With PBEsol, we obtain for Ti migration by the vacancy mechanism in theta-TaN (P-6m2) (path: the lowest for long-range travel within one plane, on Ta's site, paired with a vacancy of Ta) (remark: a rival form or path lies close; not checked against measurements) a migration barrier at a hydrostatic volume change of -1.5% of 3.646 eV, a migration barrier at a hydrostatic volume change of +1.5% of 3.460 eV, a migration barrier at -2% biaxial strain in the (001) plane of 3.827 eV, a migration barrier at +2% biaxial strain in the (001) plane of 3.194 eV, a migration barrier at -1% strain under uniaxial stress along [100] in the most favourable orientation of 3.495 eV and a migration barrier at +1% strain under uniaxial stress along [100] in the most favourable orientation of 3.446 eV.

Calculations on an unsupported w-ZnO(11-20) film (P6_3mc, 10 cation layers) (H2O adsorbed on both faces, 3 per 29 Å² on each) with r2SCAN+rVV10 (remark: the same calculation in HSE06 missed its lab check; some molecules are loosely bound and turn easily; sensitive to the arrangement of H; the k-mesh can miss a band edge) yield an ionisation energy (from the bulk band edge, mean of both faces) of 5.38 eV.

Calculations on an O atom (neighbours Ga at 1.89 Å (which has 4 O), Zn at 2.01 Å (4 O), Zn at 2.11 Å (4 O), In at 2.17 Å (5 O); 2.4 Å from the defect) at an O vacancy holding one H (charge +1; as H on metal; the missing O was bonded to 2 In and 1 Zn; nearest metals In at 2.1 Å, In at 2.1 Å, Zn at 2.3 Å, Ga at 2.9 Å and Zn at 3.1 Å) in am-InGaZnO4 with r2SCAN ΔSCF (remark: not checked against measurements; a learned potential made the glass; the structure isn't a minimum in HSE06; without the cell's charged background, about 0.2 eV higher per unit of positive charge) yield a core-level O 1s binding-energy shift (relative to its element's mean in the defect-free film) of 0.64 eV.

Calculations on one NO molecule in FSG (SiOF) with 7 at.% F (modeled as Si36F8O68) (one supercell's bottleneck, ring window of 11 Si + 11 O atoms, centered 2.02 Å from the nearest atom of the guest-free host, minimum contact distance d(O–F) = 2.61 Å) with transition-state theory on r2SCAN+rVV10 (remark: not checked against measurements; the glass is a bond-switching model; the search can miss sites where the gas takes an electron or reacts; uncertain by an order of magnitude or more; a real film may be far more permeable) yield a log10 of the permeability in mol/(m s Pa) (that cell's, dilute gas, 25 °C) of -21.2, a log10 of the permeability in mol/(m s Pa) (that cell's, dilute gas, 200 °C) of -18.9, a log10 of the permeability in mol/(m s Pa) (that cell's, dilute gas, 400 °C) of -17.7 and a log10 of the permeability in mol/(m s Pa) (that cell's, dilute gas, 900 °C) of -16.4.